r²SCAN run on RbK2Cu3P2 in R-3m finished: theoretical density = 3.65 g/cm^3, energy relative to competing phases = -15 meV atom⁻¹, cohesive energy = 3.03 eV/atom